Simulation summary

According to PBEsol+SOC, AsFe3 (#194) (spin-parallel state) has a density of states within about 0.2 eV of the Fermi level of 0.974 states/eV per atom, a largest spin moment on one atom of 2.013 μB and a largest orbital moment on one atom, in size of 0.048 μB.

At the DFT-PBEsol level, CFeLaN (#129) shows a density of states within about 0.2 eV of the Fermi level of 0.400 states/eV per atom.